Calculated properties

LuSc2TcC4 in Immm by r²SCAN => cell volume per atom 12 A^3/atom
ErNbRuOs in F-43m by HSE (remark: 4f levels left out) => theoretical band gap 0.0 eV